First-principles data

LDA gives Br$_{2}$I$_{2}$ORbTa [C2] (remark: doubtful) an energy of mixing from RbTaOBr4 and RbTaOI4 in the C2 structure of 1.745 meV/atom.